Q: What does DFT-r2SCAN give for Ag1 Ba1 S3 Y1 [Cmcm, No. 63]?
A: The rms displacement along one axis at 298 K (Ag) is 0.115 Å, the rms displacement along one axis at 298 K (Ba) is 0.116 Å, the rms displacement along one axis at 298 K (Y) is 0.088 Å and the rms displacement along one axis at 298 K (S) is 0.096 Å.

Task: estimate the DFT-r2SCAN result for Na2 O6 Pt2 Zn1 [C2/m, No. 12].
Answer: rms displacement along one axis at 298 K (Na) 0.108 Å, rms displacement along one axis at 298 K (Zn) 0.082 Å, rms displacement along one axis at 298 K (Pt) 0.059 Å and rms displacement along one axis at 298 K (O) 0.077 Å

Q: What does DFT-r2SCAN give for F1 La1 O3 Si1 [P-62c, No. 190]?
A: The rms displacement along one axis at 298 K (La) is 0.077 Å, the rms displacement along one axis at 298 K (Si) is 0.068 Å, the rms displacement along one axis at 298 K (O) is 0.094 Å and the rms displacement along one axis at 298 K (F) is 0.100 Å.

Task: estimate the r²SCAN+rVV10 result for KHg2O2I [P6222].
Answer: rms displacement along one axis at 298 K (K) 0.180 Å, rms displacement along one axis at 298 K (Hg) 0.152 Å, rms displacement along one axis at 298 K (O) 0.165 Å and rms displacement along one axis at 298 K (I) 0.162 Å

Q: What does r²SCAN+rVV10 give for GaSiAsSe [P3m1]?
A: The rms displacement along one axis at 298 K (Ga) is 0.107 Å, the rms displacement along one axis at 298 K (Si) is 0.101 Å, the rms displacement along one axis at 298 K (As) is 0.101 Å and the rms displacement along one axis at 298 K (Se) is 0.105 Å.

Task: estimate the DFT-r2SCAN result for Al1 Fe1 Ir1 Ti1 [F-43m, No. 216].
Answer: rms displacement along one axis at 298 K (Ti) 0.054 Å, rms displacement along one axis at 298 K (Fe) 0.056 Å, rms displacement along one axis at 298 K (Ir) 0.049 Å and rms displacement along one axis at 298 K (Al) 0.061 Å

Task: estimate the DFT-r2SCAN result for Ba2 O9 P2 Te1 [P-1, No. 2].
Answer: rms displacement along one axis at 298 K (Ba) 0.099 Å, rms displacement along one axis at 298 K (P) 0.085 Å, rms displacement along one axis at 298 K (Te) 0.083 Å and rms displacement along one axis at 298 K (O) 0.113 Å

Task: estimate the r²SCAN+rVV10 result for Rb2ZrAs2S6 [P-3].
Answer: rms displacement along one axis at 298 K (Rb) 0.166 Å, rms displacement along one axis at 298 K (Zr) 0.109 Å, rms displacement along one axis at 298 K (As) 0.120 Å and rms displacement along one axis at 298 K (S) 0.142 Å

Q: What does r²SCAN+U give for Ag2 Al1 Fe1 O4 [P-3m1, No. 164]?
A: The rms displacement along one axis at 298 K (Ag) is 0.085 Å, the rms displacement along one axis at 298 K (Fe) is 0.070 Å, the rms displacement along one axis at 298 K (Al) is 0.065 Å and the rms displacement along one axis at 298 K (O) is 0.072 Å.

Q: What does DFT-r2SCAN give for Heusler Cu2TiIn [Fm-3m]?
A: The rms displacement along one axis at 298 K (Cu) is 0.101 Å, the rms displacement along one axis at 298 K (Ti) is 0.077 Å and the rms displacement along one axis at 298 K (In) is 0.083 Å.

Task: estimate the DFT-r2SCAN result for Ba2ZnS2F2 [P-4m2].
Answer: rms displacement along one axis at 298 K (Ba) 0.093 Å, rms displacement along one axis at 298 K (Zn) 0.103 Å, rms displacement along one axis at 298 K (S) 0.098 Å and rms displacement along one axis at 298 K (F) 0.108 Å

Task: estimate the DFT-r2SCAN result for LaGe [Cmcm].
Answer: rms displacement along one axis at 298 K (La) 0.087 Å and rms displacement along one axis at 298 K (Ge) 0.096 Å

Task: estimate the DFT-r2SCAN result for B2 C1 Ce1 [R-3m, No. 166].
Answer: rms displacement along one axis at 298 K (Ce) 0.059 Å, rms displacement along one axis at 298 K (B) 0.069 Å and rms displacement along one axis at 298 K (C) 0.068 Å

Task: estimate the DFT-r2SCAN result for Mg4 N4 Zr1 [P-1, No. 2].
Answer: rms displacement along one axis at 298 K (Mg) 0.078 Å, rms displacement along one axis at 298 K (Zr) 0.061 Å and rms displacement along one axis at 298 K (N) 0.079 Å

Task: estimate the DFT-r2SCAN result for Bi1 Na4 Pu3 S8 [R-3m, No. 166].
Answer: rms displacement along one axis at 298 K (Na) 0.140 Å, rms displacement along one axis at 298 K (Bi) 0.098 Å, rms displacement along one axis at 298 K (Pu) 0.089 Å and rms displacement along one axis at 298 K (S) 0.100 Å

Task: estimate the DFT-r2SCAN result for Mg2Pd3O8 [C2/m].
Answer: rms displacement along one axis at 298 K (Mg) 0.080 Å, rms displacement along one axis at 298 K (Pd) 0.060 Å and rms displacement along one axis at 298 K (O) 0.078 Å

Q: What does DFT-r2SCAN give for Al1 Cu2 Ga1 Se4 [I-42m, No. 121]?
A: The rms displacement along one axis at 298 K (Cu) is 0.127 Å, the rms displacement along one axis at 298 K (Ga) is 0.098 Å, the rms displacement along one axis at 298 K (Al) is 0.096 Å and the rms displacement along one axis at 298 K (Se) is 0.095 Å.

Q: What does DFT-r2SCAN give for Li8PuO6 [R-3]?
A: The rms displacement along one axis at 298 K (Li) is 0.114 Å, the rms displacement along one axis at 298 K (Pu) is 0.062 Å and the rms displacement along one axis at 298 K (O) is 0.087 Å.

Q: What does DFT-r2SCAN give for ErCu4Ag [F-43m]?
A: The rms displacement along one axis at 298 K (Er) is 0.077 Å, the rms displacement along one axis at 298 K (Cu) is 0.083 Å and the rms displacement along one axis at 298 K (Ag) is 0.090 Å.

Task: estimate the r²SCAN+U result for LiNbO3-type LiUO3.
Answer: rms displacement along one axis at 298 K (Li) 0.215 Å, rms displacement along one axis at 298 K (U) 0.063 Å and rms displacement along one axis at 298 K (O) 0.098 Å

Q: What does DFT-r2SCAN give for Bi2 Br1 Nd1 O4 [P4/mmm, No. 123]?
A: The rms displacement along one axis at 298 K (Nd) is 0.078 Å, the rms displacement along one axis at 298 K (Bi) is 0.079 Å, the rms displacement along one axis at 298 K (O) is 0.087 Å and the rms displacement along one axis at 298 K (Br) is 0.128 Å.

Q: What does r²SCAN+rVV10 give for Pt1 Rb2 Se2 [Immm, No. 71]?
A: The rms displacement along one axis at 298 K (Rb) is 0.139 Å, the rms displacement along one axis at 298 K (Pt) is 0.096 Å and the rms displacement along one axis at 298 K (Se) is 0.109 Å.

Task: estimate the DFT-r2SCAN result for BaBOF3 [P21/c].
Answer: rms displacement along one axis at 298 K (Ba) 0.096 Å, rms displacement along one axis at 298 K (B) 0.089 Å, rms displacement along one axis at 298 K (O) 0.098 Å and rms displacement along one axis at 298 K (F) 0.119 Å

Task: estimate the DFT-r2SCAN result for Ag1 Cr4 Fe1 Se8 [F-43m, No. 216].
Answer: rms displacement along one axis at 298 K (Ag) 0.111 Å, rms displacement along one axis at 298 K (Fe) 0.089 Å, rms displacement along one axis at 298 K (Cr) 0.088 Å and rms displacement along one axis at 298 K (Se) 0.090 Å